First-principles data

[HSE06+D3(BJ)] hafnium tantalum tin selenide (HfTaSnSe6) in Cm, No. 8, atomically thin sheet, 2 monolayers: DOS within ~0.2 eV of EF = 0.188 states/eV per atom
[DFT-HSE06] BaMgAu2 in R-3m, (11-20) surface, 14.1 Å film: DOS within ~0.2 eV of EF = 0.459 states/eV per atom